Simulation summary

At the harmonic transition-state theory on optB88-vdW//rev-vdW-DF2 level, MoHO2I* → MoO2I* + H* on Mo(110) (remark: the same calculation in rev-vdW-DF2 missed its lab check on barriers) shows a log10 k_f(200 °C) in s⁻¹ of 9.3, a log10 k_f(300 °C) in s⁻¹ of 10.0 and a log10 k_f(400 °C) in s⁻¹ of 10.5.
According to harmonic transition-state theory on r2SCAN+rVV10//rev-vdW-DF2, the reaction Ru(C6H6)(chd)* → Ru(cyclo[CCHCHCHCHCH])(chd)* + H* on Ru(10-15) (chd: 1,3-cyclohexadiene) (remark: the same calculation in rev-vdW-DF2 missed its lab check on barriers) has a log10 k_f(200 °C) in s⁻¹ of 11.6, a log10 k_f(300 °C) in s⁻¹ of 11.9, a log10 k_f(400 °C) in s⁻¹ of 12.1, a log10 of the site-normalized backward rate constant in s⁻¹ at unit coverages, 300 °C of -7.0 and a log10 of the reaction probability per gas-surface collision at 300 °C of 0.0.
According to harmonic transition-state theory on rev-vdW-DF2, Rh(CH2CHCH2)2* → Rh(CH2CHCH2)(CH2CHCH)* + H* on Rh(111) (remark: this method missed its lab check on barriers) has a log10 k_f(200 °C) in s⁻¹ of 9.9, a log10 k_f(300 °C) in s⁻¹ of 10.4, a log10 k_f(400 °C) in s⁻¹ of 10.7 and a log10 of the site-normalized backward rate constant in s⁻¹ at unit coverages, 300 °C of 5.6.